We ran rev-vdW-DF2 on dmpd adsorbed on Ru(10-15) (dmpd: 2,4-dimethylpentadienyl) (remark: this method missed its lab check) and found that its E_f (vs. CH4(g), H2(g)) is 3.17 eV. When Ir(C2H4)(acac)* on Ir(211) (acac: acetylacetonate) is calculated with rev-vdW-DF2 (remark: this method missed its lab check), the ΔE_form (ref. Ir(s), CH4(g), H2O(g), H2(g)) is 4.60 eV. We ran r2SCAN+rVV10//rev-vdW-DF2 on MoCp(CO)3 adsorbed on Mo(110) (remark: the same calculation in rev-vdW-DF2 missed its lab check) and found that its ΔE_form (ref. Mo(s), CH4(g), H2O(g), H2(g)) is 6.54 eV. We ran RPBE//rev-vdW-DF2 on the next NH adsorbed on the (111) face of rhodium with an existing adlayer of 6.0 NH/nm² (in-plane cell area 1.01 nm²) (remark: the same calculation in rev-vdW-DF2 missed its lab check on clean surfaces) and found that its E_f (vs. NH3(g), H2(g)) is 0.97 eV and its change in adsorbate binding energy from the clean surface (positive = weakened, negative = strengthened) is 0.71 eV.